DFT results

TM predicts that orthorhombic Y$_2$MnS$_4$ in Cmc2$_1$ (AFM, alternating (001) planes) has a net spin moment of 0.00 μ_B/atom.
PBEsol+SOC gives MnCo2Zn in Fm-3m a net spin moment of 0.84 μ_B/atom.
PBEsol predicts that orthorhombic Fe$_3$CoPt$_2$Ni$_2$ in Pmmm has a net spin moment of 1.48 μ_B/atom.
optB86b-vdW predicts that monoclinic WV$_2$SnS$_8$ in P2/m has a net spin moment of 0.16 μ_B/atom.
r²SCAN predicts that cubic FeIr$_7$ in Fm$\bar{3}$m has a net spin moment of 0.00 μ_B/atom.
r²SCAN predicts that Pb2ErNbO6 in Fm-3m has a net spin moment of 0.30 μ_B/atom.
HSE06 gives orthorhombic MnPtBi$_2$O$_8$ in Cmmm a net spin moment of 0.30 μ_B/atom.
r²SCAN gives Co4Pt3Mn2 in C2/m a net spin moment of 1.81 μ_B/atom.
HSE06 gives tetragonal ScPt$_2$Ni in I4/mmm a net spin moment of 0.30 μ_B/atom.
TASK gives monoclinic Fe$_5$Co$_2$ in C2/m a net spin moment of 2.48 μ_B/atom.
LDA (VWN) gives rhombohedral MnPt$_3$O$_8$ in R$\bar{3}$m a net spin moment of 0.25 μ_B/atom.
r²SCAN+rVV10 predicts that rhombohedral PtNiF$_2$ in R$\bar{3}$m (under biaxial strain of +3.6% in the (0001) plane) has a net spin moment of 0.50 μ_B/atom.
PBEsol predicts that cubic DyAgCu$_4$ in F$\bar{4}$3m (under biaxial strain of +1% in the (111) plane) has a net spin moment of 0.81 μ_B/atom. When unstrained DyAgCu4 (AuBe5 type, F-43m) is measured, the saturation moment per atom is 1.47 μB (polycrystal, 4.2 K, extrapolated to infinite field, Faraday magnetization).
SCAN+rVV10 gives AmP in R-3m (remark: not the ground state) a net spin moment of 0.00 μ_B/atom.
r²SCAN+rVV10 gives Mn6PtAl in Pm-3 a net spin moment of 2.83 μ_B/atom.
r²SCAN gives trigonal Rh$_3$Ni$_2$Cu in P3m1 a net spin moment of 0.60 μ_B/atom.
rMS-RPBEl gives rhombohedral AlCoF₆ in R3̄ a net spin moment of 0.50 μ_B/atom.
WC gives tetragonal DyNb$_2$Al$_4$ in I4/mmm a net spin moment of 0.71 μ_B/atom.
LDA predicts that trigonal CrSn$_4$C$_5$ in P3m1 has a net spin moment of 0.20 μ_B/atom.
PBEsol predicts that WCo3 in P4/mmm has a net spin moment of 0.88 μ_B/atom.
PBEsol predicts that orthorhombic Cu$_3$Co in Immm has a net spin moment of 0.33 μ_B/atom.
LDA predicts that tetragonal CoPd$_2$Zn in P4mm (+1.5% biaxial (001) strain at constant perpendicular cell length) has a net spin moment of 0.43 μ_B/atom.
PBEsol gives tetragonal TiVNi$_2$Si$_4$ in P4/mmm (ordered P4/mmm structure with 33% unlike-atom pairs) a net spin moment of 0.09 μ_B/atom.
LDA predicts that tetragonal Ru$_3$Co$_2$ in I4/mmm (-1.2% strain applied along the [001] axis) (remark: doubtful) has a net spin moment of 0.38 μ_B/atom.
v2-sregTM predicts that orthorhombic Co$_5$Ni in Cmmm has a net spin moment of 1.55 μ_B/atom.
LDA predicts that tetragonal YFeB in P4/nmm (+3% biaxial (001) strain at constant perpendicular cell length) has a net spin moment of 0.00 μ_B/atom.
v2-sregTM gives MnB4 in Pnnm a net spin moment of 0.12 μ_B/atom.
rMGGAC predicts that hexagonal Mn$_3$SnGe$_2$ in P6/mmm has a net spin moment of 1.18 μ_B/atom.
SCAN0 gives rhombohedral NaTbO$_2$ in R$\bar{3}$m a net spin moment of 1.50 μ_B/atom.
LDA gives rhombohedral Ti$_3$CrC$_4$ in R$\bar{3}$m a net spin moment of 0.00 μ_B/atom.
vdW-DF2 predicts that tetragonal Co$_4$Rh in I4/m (at 16 gigapascals) has a net spin moment of 1.48 μ_B/atom.
HSE06 predicts that monoclinic Na$_2$NiSnO$_4$ in P2/m (spin spiral, turn angle 120°) has a net spin moment of 0.00 μ_B/atom.